Calculated properties

r²SCAN run on Mn₂Ni₆H (space group Fm3̄m, #225) finished: calculated density = 8.41 g cm⁻³, energy relative to competing phases = -2 meV per atom, E_coh = 4.26 eV atom⁻¹, density of states at the Fermi level = 0.46 per eV per atom
r²SCAN run on BeMoN2 (space group R3m) finished: calculated density = 6.28 g cm⁻³, energy relative to competing phases = -76 meV per atom, E_coh = 5.66 eV atom⁻¹
r2SCAN+rVV10 run on CeMgF₆ (space group Fm3̄m, #225) finished: formation energy from the elements = -3.89 eV atom⁻¹
r²SCAN run on BaCaMn₂Ge₂ (space group P4/nmm, #129) finished: formation energy from the elements = -0.57 eV atom⁻¹
HSE run on CsInSn2Te6 (space group P1) finished: computed band-gap energy = 1.48 eV
r2SCAN+rVV10 run on Pu(OH)₃ (space group P6₃, #173) finished: mean atomic volume = 9.4 A^3/atom
HSE run on cesium telluride (Cs₂Te) (space group P6₃/mmc, #194) finished: computed E_g (direct) = 2.57 eV [measured: Cs2Te (Pnma): band gap = 3.2 eV (p-type)]
DD-r2SCANH with spin-orbit coupling run on Na₂SnSe₃ (space group Cc, #9) finished: energy by which the lowest direct gap exceeds the band gap with the DD-r2SCANH functional = 0.00 eV
r²SCAN run on Sc₆Ni₁₆Si₇ (space group Fm3̄m, #225) (remark: the magnetic order is undecided) finished: largest site-resolved magnetic moment = 0.04 Bohr magnetons, μ_0M = 0.03 T, modulus of the electron spin polarization P(E_F) = 3 %, min(E_non-FM) − E_FM = 3 meV per magnetic atom
r2SCAN+U run on beta-NiUO₄ finished: largest site-resolved magnetic moment = 1.69 Bohr magnetons, μ_0M = 0.00 T, min(E_non-FM) − E_FM = -3 meV per magnetic atom
r2SCAN+U run on Na3Co2O5 (space group P-1) finished: mean atomic volume = 9.8 A^3/atom
r2SCAN+U run on CoPa₂O₆ (space group Pbcn, #60) finished: calculated density = 9.22 g cm⁻³, energy relative to competing phases = -34 meV per atom
r²SCAN run on Pb2MgWO6 (space group R3) finished: net magnetic moment μ = 0.00 μB/atom
r2SCAN+U+rVV10 run on CoCrCl₄ (space group P2₁2₁2, #18) finished: mean atomic volume = 21.0 A^3/atom
r²SCAN run on ScAu₂ (space group I4/mmm, #139) finished: calculated density = 13.27 g cm⁻³, energy relative to competing phases = -94 meV per atom, E_coh = 4.50 eV atom⁻¹, density of states at the Fermi level = 0.34 per eV per atom
PBE with spin-orbit coupling in second variation run on hexagonal MnFeP (space group P6̄2m, #189) finished: MAE per unit volume K (PBE) = -0.06 MJ/m³, magnetocrystalline anisotropy energy per magnetic atom (PBE) = -0.007 meV, GGA-PBE orbital moment μ_L of the atom with the largest local moment = 0.019 Bohr magnetons
r2SCAN+U run on Li₂NiAlO₄ (space group C2/c, #15) finished: calculated density = 4.18 g cm⁻³, energy relative to competing phases = 3 meV per atom
r²SCAN run on K₂NaOsO₆ (space group Fmm2, #42) finished: calculated density = 4.43 g cm⁻³, E_coh = 4.22 eV atom⁻¹
G0W0 with spin-orbit coupling run on double perovskite Sr₂LuSbO₆ (space group P2₁/c, #14) finished: computed band-gap energy = 6.02 eV
r2SCAN+U run on RaBaFe₄O₈ (space group P3̄1m, #162) finished: formation energy from the elements = -2.15 eV atom⁻¹
r²SCAN run on Pt₂Be (space group I4/mmm, #139) finished: net magnetic moment μ = 0.00 μB/atom
r2SCAN+U run on Na₄NiOF₄ (space group Pmmn, #59) finished: net magnetic moment μ = 0.00 μB/atom
r²SCAN run on ScRh3B (space group Pm-3m) finished: net magnetic moment μ = 0.06 μB/atom
HSEsol run on Cu₂ZnHfTe₄ (space group P4̄2m, #111) finished: net magnetic moment μ = 0.00 μB/atom